[r²SCAN molecular dynamics] Si0.5Ge0.5(100), with OH on each dimer's Si and H on its Ge, on alternate sides of the row, recoil ejection of Si(OH) from the surface, kick along the outward normal to the group Si(OH) as a whole, which has 2 Si-Si and 1 Si-Ge bonds to the surface and whose Si lies 2.18 Å below the highest atom, 1.22 nm² cell at 0 K, one trajectory after a recoil of 8.413 eV: sum of the sphere-projected local magnetic moments on the Si(OH) at 8.79 fs = 0.00 Bohr magnetons, sum of the sphere-projected local magnetic moments on the Si(OH) at 19.29 fs = 0.00 Bohr magnetons, sum of the sphere-projected local magnetic moments on the Si(OH) at 29.79 fs = 0.00 Bohr magnetons, sum of the sphere-projected local magnetic moments on the Si(OH) at 44.79 fs = 0.02 Bohr magnetons, sum of the sphere-projected local magnetic moments on the Si(OH) at 61.29 fs = 0.00 Bohr magnetons, sum of the sphere-projected local magnetic moments on the Si(OH) at 80.79 fs = 0.00 Bohr magnetons